With DFT (r2SCAN), we obtain for the vacancy-N pair (V<sub>O</sub>–N<sub>O</sub>) in cubic yttrium sesquioxide (in its lowest form at each charge) (remark: not checked against measurements) a relaxation volume in charge state +1 with the Fermi level at the valence band maximum of 4.2 Å3, an Ω<sub>rel</sub> for q = +1 with E<sub>F</sub> at the conduction-band minimum of 8.6 Å3, a minimum dE_f/dε over defect orientations for biaxial tensile strain in the (001) plane, q = +1, E<sub>F</sub> at the VBM of -59 meV/%, a biaxial strain coefficient of the defect formation energy ((001) plane, tensile positive), highest value over all orientations, charge state +1, Fermi energy at the valence-band edge of -1 meV/%, a strain derivative of the defect formation energy for uniaxial stress along [110] (tensile strain positive), charge state +1, E<sub>F</sub> at the VBM, minimum over defect orientations of -46 meV/% and a strain coefficient of the formation energy (tension positive) for uniaxial loading along [110] with free lateral relaxation, most positive over orientations, charge +1, Fermi level at E<sub>V</sub> of 32 meV/%.